Computed values

When 1/2[11̄0](111) slip in aluminium arsenide (F4̄3m) (shuffle plane, 3% compression along the slip-plane normal, work done against that constant stress included) is calculated with PBEsol on r2SCAN geometries (remark: not checked against measurements), the γus (normal and lateral relaxation) is 841 mJ/m².